We ran DFT (r2SCAN) on IrIn6 (space group P4/mmm) (pressure: 2 GPa) and found that its unit cell dimension a is 4.555 Å, its length of lattice vector c is 7.865 Å, its density is 8.964 g cm⁻³, its avg. NN distance r_NN is 2.883 Å, its shortest In–neighbor distance in the first coordination shell is 2.748 Å and its distance from In to its farthest first-shell neighbor is 3.306 Å.

When barium hexafluorostannate (space group R-3m) (+2% uniaxial strain parallel to [11-20]) is calculated with DFT (r2SCAN), the unit cell dimension a is 7.515 Å, the length of lattice vector c is 7.396 Å, the density is 5.028 g cm⁻³, the avg. NN distance r_NN is 2.070 Å, the shortest Sn–neighbor distance in the first coordination shell is 1.972 Å and the distance from Sn to its farthest first-shell neighbor is 1.975 Å.

We ran DFT-PBEsol on AlBN2 (space group P-4m2) and found that its unit cell dimension a is 2.793 Å, its length of lattice vector c is 8.223 Å, its density is 3.407 g cm⁻³ and its avg. NN distance r_NN is 1.711 Å.

When FeIr7 (space group Fm-3m) is calculated with DFT (r2SCAN) (remark: not the ground state), the unit cell dimension a is 7.664 Å, the density is 20.68 g cm⁻³ and the avg. NN distance r_NN is 2.710 Å.